Calculations on Cu₃Pb [No. 166] with MS-B86bl yield a density of states within about 0.4 eV of the Fermi level of 0.309 states/eV per atom.
Calculations on Cd₃Se₃SnTe [No. 38] with r²SCAN yield a density of states within about 0.2 eV of the Fermi level of 0.137 states/eV per atom.
Calculations on tetragonal Ni₃P ([001] axis strained by +2.4%, remaining dimensions unchanged) with MACE-MPA-0 (machine-learned potential) yield an energy relative to the unstrained cell of 4.899 meV/atom and a uniaxial stress, positive in tension of 5.718 GPa.
With r2SCAN+D3(BJ), we obtain for H₄Si [No. 15] (4 GPa) (remark: doubtful: two programs disagree under rev-vdW-DF2) a volume of 9 Å³/atom.
Calculations on Cu₂Pt₉Ti [No. 139] (I4/mmm ordering, 67% unlike pairs) with BEEF-vdW yield a density of states within about 0.4 eV of the Fermi level of 0.915 states/eV per atom.
With HSE06, we obtain for CdCu₂GeSe₂Te₂ [No. 5] ((010) biaxial strain, ε = -2.4%) a longest distance from Se to its first shell of neighbours of 2.674 Å and a strain normal to the (010) plane of 2.844 %.
Calculations on AlH₅Na₂ [No. 123] ((110) biaxial strain, ε = +2.4%) with EV93 yield a mean electron mass of 0.48 m_e.
With LDA, we obtain for GeSe₂ [No. 122] ((110) biaxial strain, ε = -0.5%) (remark: doubtful: it relaxed to a cell whose proportions differ from the given one's by over 8%) a calculated smallest direct gap of 1.575 eV. When unstrained GeSe2 (P21/c) is measured, the band gap is 2.5 eV (crystalline).